GaAs(110), with one OH on each top Ga and one H on each top As, Hf atom (in Cl3Hf; bonded to 3 Cl, and to 2 O of the surface) of the adsorbed product of the step O-H* + HfCl4 → O-HfCl3* + HCl, coverage 0.74 per nm² by r²SCAN+rVV10 (remark: the surface is metastable, as it has a lower form; the product may have lower forms) → shortest Hf–Cl bond length 2.36 Å, d_max(Hf–Cl) 2.43 Å, smallest r(Hf–O) to a substrate atom 1.89 Å, Hf-O bond length to surface (max) 2.25 Å, height along the surface normal, measured from the adsorbate-free slab's topmost heavy atom 1.4 Å